Simulation summary

| crystal | symmetry | theory | result |
|---|---|---|---|
| A15 Nb₃Ga | - | r²SCAN | ρ 8.41 g/cm^3; energy relative to competing phases 45 meV atom⁻¹; cohesive energy 5.77 eV/atom; DOS at EF 1.55 per eV per atom |
| CsAuF₄ | I-4m2, #119 | r²SCAN | ρ 4.06 g/cm^3; energy relative to competing phases 61 meV atom⁻¹; cohesive energy 3.17 eV/atom |